With DFT-PBEsol, we obtain for Ge2Hf3 (P4/mbm, #127) a D(E) averaged from about 0.2 eV below to about 0.2 eV above E_F of 0.706 states/eV per atom.
Calculations on the ordered W0.6Mo0.4(010) surface (Fmmm, #69) (6.7 Å thick film) with optB88-vdW yield a D(E) averaged from about 0.2 eV below to about 0.2 eV above E_F of 0.888 states/eV per atom.
With DFT (LDA), we obtain for CuPt (R-3m, #166) a D(E) averaged from about 0.2 eV below to about 0.2 eV above E_F of 0.517 states/eV per atom and an average band velocity magnitude at E_F of 6.390 10⁵ m/s.
With DFT-r2SCAN, we obtain for Mo3NbW2 (Cmm2, #35) a D(E) averaged from about 0.2 eV below to about 0.2 eV above E_F of 0.459 states/eV per atom.
Calculations on NiRuSi4 (P4/mmm, #123) with DFT-PBE yield a D(E) averaged from about 0.2 eV below to about 0.2 eV above E_F of 0.354 states/eV per atom, a Voigt–Reuss–Hill shear modulus of 44.48 GPa, an E_VRH of 121.9 GPa, an elastic modulus C11 of 201.8 GPa, an elastic modulus C12 of 113.5 GPa and an elastic modulus C13 of 145.3 GPa.
With DFT-r2SCAN, we obtain for Mo5W2 (C2/m, #12) a D(E) averaged from about 0.2 eV below to about 0.2 eV above E_F of 0.524 states/eV per atom.
With DFT (LDA), we obtain for HfTa2Si6 (C222) a D(E) averaged from about 0.2 eV below to about 0.2 eV above E_F of 0.211 states/eV per atom.
With PBE+D3(BJ), we obtain for an ultrathin sheet of MoSe4Ta (Cm, #8) (thickness 1 layer) a D(E) averaged from about 0.2 eV below to about 0.2 eV above E_F of 0.609 states/eV per atom.
Calculations on an ultrathin sheet of CuI2O2Sr2 (I4/mmm, #139) (thickness 1 layer) with PBE+D3(BJ) (remark: doubtful) yield a D(E) averaged from about 0.2 eV below to about 0.2 eV above E_F of 0.136 states/eV per atom.
Calculations on the Ag4Bi2Ca(10-10) surface (R-3m, #166) (7.0 Å thick film) with DFT-PBE yield a D(E) averaged from about 0.2 eV below to about 0.2 eV above E_F of 0.271 states/eV per atom.
With DFT-PBEsol, we obtain for the hcp Al(0001) surface (11.7 Å thick film) a D(E) averaged from about 0.2 eV below to about 0.2 eV above E_F of 0.423 states/eV per atom.
Calculations on GaVC2 (P3m1) with revPBE yield a D(E) averaged from about 0.2 eV below to about 0.2 eV above E_F of 0.281 states/eV per atom.